DFT results

HSE06 with spin–orbit coupling predicts that the junction between In₀.₃₇₅Ga₀.₆₂₅As₀.₄₃₇₅Sb₀.₅₆₂₅ and In₀.₃₁₂₅Al₀.₆₈₇₅As₀.₆₈₇₅Sb₀.₃₁₂₅ grown on InAs(001) has a conduction band lineup (In₀.₃₁₂₅Al₀.₆₈₇₅As₀.₆₈₇₅Sb₀.₃₁₂₅ measured from In₀.₃₇₅Ga₀.₆₂₅As₀.₄₃₇₅Sb₀.₅₆₂₅) of 0.523 eV, a valence band lineup (In₀.₃₇₅Ga₀.₆₂₅As₀.₄₃₇₅Sb₀.₅₆₂₅ measured from In₀.₃₁₂₅Al₀.₆₈₇₅As₀.₆₈₇₅Sb₀.₃₁₂₅) of 0.363 eV, a calculated band gap Eg of In₀.₃₇₅Ga₀.₆₂₅As₀.₄₃₇₅Sb₀.₅₆₂₅ of 0.323 eV and a calculated band gap Eg of In₀.₃₁₂₅Al₀.₆₈₇₅As₀.₆₈₇₅Sb₀.₃₁₂₅ of 1.21 eV.